tetragonal ZnLiPO4 (I-4) by r²SCANh => calculated smallest direct gap 6.816 eV
rhombohedral Zn3HgTe4 (R3m) by PBE0-1/3 => calculated smallest direct gap 2.370 eV
monoclinic TiLi2Na2O4 (C2/m), at the lattice parameters of Na2Li2HfO4 by HSE06 => calculated smallest direct gap 4.284 eV
CdZrSeO6 (P312), on the lattice of CdTiSeO6 by B1WC => calculated smallest direct gap 3.607 eV
CsHO (Cmc21), -3% biaxial strain in the (001) plane by LDA => calculated smallest direct gap 3.797 eV
AlGaSb2O8 (P2), +0.5% biaxial strain in the (001) plane by DD-r²SCANH => calculated smallest direct gap 4.875 eV
orthorhombic CuYBaSe3 (Cmcm), (001) plane strained biaxially by -3% by DD-r²SCANH+SOC => calculated smallest direct gap 2.220 eV
monoclinic BiYNa2Te4 (P2/m) by GW (G₀W₀@r²SCAN) => calculated smallest direct gap 2.346 eV
Sn3ZnO4 (Amm2), -1% biaxial strain in the (001) plane by HSE06+D3 => calculated smallest direct gap 2.755 eV, energy relative to the unstrained cell 2.248 meV/atom, mean in-plane stress, positive in tension -1.840 GPa
tetragonal Sc2ZnGeN4 (I-4) by HSE06 => calculated smallest direct gap 4.180 eV
Sr2MgSb2 (Cmc21), -2.4% uniaxial strain along [001] by DD-r²SCANH => calculated smallest direct gap 1.845 eV
trigonal RhRbTe2 (P-3m1) by GW (G₀W₀@r²SCAN) => calculated smallest direct gap 1.498 eV